Simulation summary

1. monoclinic ZrO2, interstitial Zr (Zr_i), charge -1, spin 1/2, about C1 symmetry, nucleus: Zr with 6 O at 2.13 to 2.48 Å and 2 Zr at 2.63 to 2.67 Å, part of the defect, 2.67 Å from the atom with the most spin: DD-PBE0 on HSE06 geometries (remark: hardly checked against measurements for such a metal; much of the isotropic part may be the PAW potential's error; the isotropic part is numerically unsure by about 3 MHz; the orbital term is left out, and may be large; the isotropic part lacks core polarization) a_iso(⁹¹Zr) -71.3 MHz